Calculations on Na₄Pu₃SbS₈ (space group R3̄m) with r2SCAN yield a mean Bader basin volume (Na) of 9.5 Å³, a mean Bader basin volume (Pu) of 20.5 Å³, a mean Bader basin volume (Sb) of 20.4 Å³ and a mean Bader basin volume (S) of 32.2 Å³.

Calculations on Cs₂AgBr₃ (space group Pnma) with r2SCAN+rVV10 yield a mean Bader basin volume (Cs) of 38.3 Å³, a mean Bader basin volume (Ag) of 24.1 Å³ and a mean Bader basin volume (Br) of 40.9 Å³.